First-principles data

Within HSE06, bismuth substituting for strontium (12-fold site) in n = 2 Ruddlesden–Popper Sr3Ti2O7 (1 in 6) is found to have a calculated gap between the highest occupied and lowest unoccupied levels of 0.000 eV. Within PBEsol, a neutral phosphorus-site vacancy (site 1 of 2) in In7P2Sb5 (space group No. 8) (42-atom cell) is found to have a calculated gap between the highest occupied and lowest unoccupied levels of 0.000 eV. Within LDA, a neutral phosphorus-site vacancy (site 5 of 5) in InGa7P5As3 (space group No. 8) (32-atom cell) is found to have a calculated gap between the highest occupied and lowest unoccupied levels of 0.000 eV. Tantalum substituting for tungsten in WMoO4 (space group No. 187) (under +2% of biaxial strain in the (0001) plane, 1 in 4) was studied in rev-vdW-DF2, where its calculated gap between the highest occupied and lowest unoccupied levels equals 0.000 eV. Within HSE06+D3(BJ), antimony substituting for tin in ZrSnS2Se2 (space group No. 164) (1 in 4) is found to have a calculated gap between the highest occupied and lowest unoccupied levels of 0.000 eV. A neutral Si vacancy (site 9 of 13) in GeSi13 (space group R3m) (42-atom cell) was studied in LDA (remark: doubtful: a label or description may not fit the structure that was computed), where its calculated gap between the highest occupied and lowest unoccupied levels equals 0.000 eV. Tin substituting for arsenic (site 4 of 4) in In3GaAs4 (space group No. 6) (1 in 16) was studied in r2SCAN, where its calculated gap between the highest occupied and lowest unoccupied levels equals 0.000 eV. MoOCl3 (space group No. 5) was studied in SCAN0, where its calculated gap between the highest occupied and lowest unoccupied levels equals 2.803 eV and its maximum local spin moment equals 0.863 μB. SrTi2Nb2O6 (space group No. 123) was studied in vdW-DF2, where its calculated gap between the highest occupied and lowest unoccupied levels equals 0.000 eV. O substituting for N (next to 1 Zr) in Ba2ZrTiN4 (space group P4mm) (1 in 16) was studied in WC, where its calculated gap between the highest occupied and lowest unoccupied levels equals 0.000 eV. W2Mo2S5Te3 (space group P3m1) was studied in rev-vdW-DF2, where its calculated gap between the highest occupied and lowest unoccupied levels equals 0.000 eV. Si2GeSn (space group Ama2) was studied in LDA, where its calculated gap between the highest occupied and lowest unoccupied levels equals 0.000 eV. Within HSE06+D3(BJ), lead substituting for indium (site 4 of 8) in In4TeSe2S (space group No. 6) (1 in 16) is found to have a calculated gap between the highest occupied and lowest unoccupied levels of 0.000 eV. Within HSE06, lead substituting for silver in Cs3KAg2Sb2 (space group No. 6) (1 in 8) is found to have a calculated gap between the highest occupied and lowest unoccupied levels of 0.000 eV. Arsenic substituting for sulfur (site 2 of 2) in CdHg3S2Te2 (space group No. 160) (12.5% As) was studied in r2SCAN, where its calculated gap between the highest occupied and lowest unoccupied levels equals 0.000 eV. Within HISS, Ge substituting for Sn (9-fold site) in Sr3Ga2Sn3 (space group P21/m) (1 in 12) is found to have a calculated gap between the highest occupied and lowest unoccupied levels of 0.000 eV.